First-principles data

compound & space group & case & theory & calculated min. direct gap [eV] \\
\hline
cubic Ra2Sn & Fm-3m & (111)-oriented surface, film 9.8 angstroms in thickness & r2SCAN+SOC & 0.641 \\